{"formula": "NaCl-type rubidium hydride", "xc": "G₀W₀@r2SCAN", "offset of the lowest direct bandgap above the fundamental bandgap in one-shot GW before excitonic corrections [eV]": 0.00}
{"formula": "ThTeO5", "sg": "C2/c", "xc": "G₀W₀@r2SCAN", "offset of the lowest direct bandgap above the fundamental bandgap in one-shot GW before excitonic corrections [eV]": 0.26}